Ba6N2BiAs (No. 225) by HSE06 (remark: doubtful: it includes the strain energy of another functional's geometry) -> mixing energy relative to Ba3NBi and Ba3NAs in the Pm-3m structure 6.028 meV/atom